DFT results

| Crystal | Case | Method | Remark | Result |
|---|---|---|---|---|
| gaseous InMe3(SMe2)⁺ | doublet, cation of: (dimethyl sulfide)trimethylindium | ωB97X-D3(BJ) | - | zero-point energy 4.981 eV |
| gaseous AlMe2(tBu)⁻ | doublet, anion of: (tert-butyl)dimethylaluminium | ωB97X-D3(BJ) | the ion is at best metastable | zero-point energy 5.181 eV |
| gaseous HNCO | name: isocyanic acid | ωB97X-D3(BJ) | - | zero-point energy 0.585 eV |
| gaseous Ir(CO)2⁻ | singlet, anion of: dicarbonyliridium | ωB97X-D3(BJ) | - | zero-point energy 0.431 eV; lowest harmonic wavenumber 83 cm-1; highest harmonic wavenumber 1988 cm-1 |
| gaseous W(CO)4(SMe2)⁺ | doublet, cation of: tetracarbonyl(dimethyl sulfide)tungsten | ωB97X-D3(BJ) | - | zero-point energy 3.025 eV |
| gaseous GaF2(NH2) | name: amidodifluorogallium | ωB97X-D3(BJ) | - | zero-point energy 0.801 eV; lowest harmonic wavenumber 105 cm-1; highest harmonic wavenumber 3747 cm-1 |
| gaseous phenol⁺ | doublet, cation of: phenol | ωB97X-D3(BJ) | - | zero-point energy 2.874 eV |
| gaseous InMe2(SiH3)⁻ | doublet, anion of: dimethyl(silyl)indium | ωB97X-D3(BJ) | - | zero-point energy 2.530 eV |
| gaseous Zn(SiMe3)2⁺ | doublet, cation of: bis(trimethylsilyl)zinc | ωB97X-D3(BJ) | - | zero-point energy 6.085 eV |
| gaseous Si(NsBu2) | name: (di-sec-butylamido)silicon | ωB97X-D3(BJ) | - | zero-point energy 6.925 eV |
| gaseous CoCl2(OH2)⁺ | quintet, cation of: aquadichlorocobalt | ωB97X-D3(BJ) | - | zero-point energy 0.749 eV; lowest harmonic wavenumber 52 cm-1; highest harmonic wavenumber 3849 cm-1 |
| gaseous WH⁺ | quintet, cation of: tungsten monohydride | ωB97X-D3(BJ) | - | zero-point energy 0.127 eV; harmonic wavenumber 2048 cm-1 |
| gaseous InH(NMe2) | name: (dimethylamido)hydridoindium | ωB97X-D3(BJ) | - | zero-point energy 2.360 eV |
| gaseous GaBr3⁻ | doublet, anion of: gallium tribromide | ωB97X-D3(BJ) | - | zero-point energy 0.060 eV |
| gaseous Mo(CNMe) | name: (methyl isocyanide)molybdenum | ωB97X-D3(BJ) | a ground state's spin is unsure | zero-point energy 1.259 eV; lowest harmonic wavenumber 120 cm-1; highest harmonic wavenumber 3138 cm-1 |
| gaseous AsOBr⁺ | doublet, cation of: bromooxoarsenic | ωB97X-D3(BJ) | - | zero-point energy 0.076 eV |
| gaseous Zr(CF3)(OMe)3⁻ | doublet, anion of: trimethoxo(trifluoromethyl)zirconium | ωB97X-D3(BJ) | - | zero-point energy 3.676 eV |
| gaseous GeO⁺ | doublet, cation of: germanium monoxide | ωB97X-D3(BJ) | - | zero-point energy 0.048 eV; harmonic wavenumber 772 cm-1 |
| gaseous OsMe4⁺ | doublet, cation of: tetramethylosmium | ωB97X-D3(BJ) | - | zero-point energy 3.915 eV |
| gaseous Co(CO)2⁻ | singlet, anion of: dicarbonylcobalt | ωB97X-D3(BJ) | a ground state's spin is unsure | zero-point energy 0.400 eV; lowest harmonic wavenumber 53 cm-1; highest harmonic wavenumber 1951 cm-1 |
| gaseous GaH2(NHMe)⁺ | doublet, cation of: dihydrido(methylamido)gallium | ωB97X-D3(BJ) | - | zero-point energy 1.804 eV |
| gaseous GaMe(iPr)⁻ | singlet, anion of: isopropyl(methyl)gallium | ωB97X-D3(BJ) | - | zero-point energy 3.415 eV |
| gaseous SnH2F | name: fluorodihydridotin | ωB97X-D3(BJ) | - | zero-point energy 0.383 eV |
| gaseous Mo(C2H4)(CO)4⁺ | doublet, cation of: tetracarbonyl(ethylene)molybdenum | ωB97X-D3(BJ) | - | zero-point energy 2.369 eV |